DFT results

Compound	Symmetry	Case	Theory	Remark	Result
Mo	Im-3m, no. 229	under (112)[-1-11] shear, all other stress components relaxed	r2SCAN	-	min. phonon freq. (17.5% shear strain, small-supercell q-points, excl. Γ acoustic modes, imaginary if < 0) 2.36 THz
amorphous GaZnO_x (Ga/Zn = 1/5)	-	Zn atom (bonded to 4 O; 3.39 Å from the defect) at interstitial H (charge -1; as a hydroxyl; nearest metals Zn at 2.5 Å, Zn at 2.5 Å, Zn at 2.6 Å, Zn at 2.6 Å and Zn at 3.1 Å)	HSE06 on r2SCAN geometries	such values missed their lab check; a learned potential made the glass; metals trap two of the electrons, and in HSE06 such forms are almost never as stable as charge +1; includes a lasting rearrangement of the glass	⁶⁷Zn NMR quadrupolar coupling parameter C_Q 20.0 MHz
Ruddlesden-Popper phase Sr3Ti2O7	-	single-domain I4/mmm phase at 0 K, (001) thin film with +0.5% in-plane biaxial strain, axes as in the undistorted RP cell, a ≤ b, strain held fixed	PBEsol	the same calculation in r2SCAN+rVV10 missed its lab check	out-of-plane dielectric constant between fields of ±1 MV/cm 28.1; through-thickness polarization induced by a 1 MV/cm field 2.40 μC cm⁻²; ESD (1 MV/cm, field normal to film) 1.20 J/cm³
the transition state of the gas-phase reaction CH3C(O)OH + Si(OH)(OSiH3)3 → H2O + Si(OSiH3)3(OC(O)(CH3))	-	singlet path; second reactant: a molecular model of a lone silanol; surface modeled: silica	ωB97X-D3(BJ)	-	imaginary frequency magnitude 70 cm⁻¹; Hirshfeld charge of the first reactant fragment 0.06 e
insertion reaction TiBr4 + SiH2 → Ti(SiH2Br)Br3 in the gas phase	-	-	ωB97M-V//ωB97X-D3(BJ)	this method missed its lab check on transition metals' reaction enthalpies	enthalpy change of the reaction at 298 K -164.9 kJ/mol; Gibbs free energy of reaction at 100 °C and 1 bar -113.0 kJ/mol; Gibbs free energy of reaction at 200 °C and 1 bar -98.1 kJ/mol; Gibbs free energy of reaction at 300 °C and 1 bar -83.1 kJ/mol; Gibbs free energy of reaction at 400 °C and 1 bar -68.2 kJ/mol
gas-phase ion-pair formation e⁻ + AlCl3(NHMe2) → AlCl2(NHMe2)⁺ + Cl⁻ + e⁻	-	-	CCSD(T)//ωB97X-D3(BJ)	not checked against measurements	thermochemical reaction threshold ΔE(0 K) 7.73 eV
Ca3Hg2	P4/mbm, no. 127	geometry optimized at the r²SCAN level	LAK + Boltzmann transport with a constant mean free path	the same calculation in r2SCAN missed its lab check	weak-field ordinary Hall coefficient at 295 K with the magnetic field along the a axis -1.88 ×10⁻¹⁰ m³/C; low-field ordinary Hall coeff. (295 K, B ∥ c, n-type negative) 4.93 ×10⁻¹⁰ m³/C; ordinary ⟨RH⟩ (295 K, B → 0, orientation average) 0.388 ×10⁻¹⁰ m³/C
amorphous In-Ga-Zn oxide (In:Ga:Zn = 1:2:1)	-	Zn atom (neighbours O at 1.92, 2.02, 2.05 and 2.43 Å; H at 1.70 Å; nearest metal Ga at 3.13 Å; 1.7 Å from the defect) at interstitial H (charge 0; as H on metal; nearest metals Zn at 1.7 Å, Ga at 2.5 Å, Ga at 2.8 Å, Ga at 2.9 Å and In at 2.9 Å)	r2SCAN	a learned potential made the glass; the isotropic part lacks core polarization; this form is never the stable one in HSE06	⁶⁷Zn isotropic hf coupling 22.0 MHz; smallest-magnitude principal value of the ⁶⁷Zn hyperfine tensor 9.4 MHz; ⁶⁷Zn hyperfine coupling Ayy (intermediate-magnitude principal value) 10.0 MHz; ⁶⁷Zn hyperfine coupling Azz (largest-magnitude principal value) 46.7 MHz